Computed values

Formula, System, Theory, Remark, Result
gaseous Sb(OiPr)2, name: diisopropoxoantimony, ωB97M-V//ωB97X-D3(BJ), not checked against measurements, adiabatic electron affinity Eea 1.29 eV
gaseous Co(NO)(py), name: nitrosyl(pyridine)cobalt, ωB97M-V//ωB97X-D3(BJ), not checked against measurements; spin-contaminated, EA_ad (rearranged anion structure) 0.78 eV
gaseous PtMe2(NH2), name: amidodimethylplatinum, ωB97M-V//ωB97X-D3(BJ), not checked against measurements, adiabatic electron affinity Eea 2.07 eV
gaseous W(CO)5(PMe3), name: pentacarbonyl(trimethylphosphine)tungsten, PBE0-D3(BJ)//ωB97X-D3(BJ), not checked against measurements; more diffuse functions might bind the anion more, adiabatic electron affinity Eea 0.32 eV; anion VDE 0.38 eV
gaseous Hf(vinyl)(NMe2)3, name: tris(dimethylamido)(vinyl)hafnium, PBE0-D3(BJ)//ωB97X-D3(BJ), not checked against measurements; the ion is at best metastable, adiabatic electron affinity Eea -0.25 eV; anion VDE 0.35 eV
gaseous AgBr, name: silver monobromide, ωB97M-V//ωB97X-D3(BJ), -, adiabatic electron affinity Eea 1.44 eV
gaseous GeCl2(CO), name: carbonyldichlorogermanium, ωB97M-V//ωB97X-D3(BJ), not checked against measurements, EA_ad (anion is a loosely bound fragment complex) 1.41 eV; vertical photodetachment energy of the anion (loosely associated fragments) 1.70 eV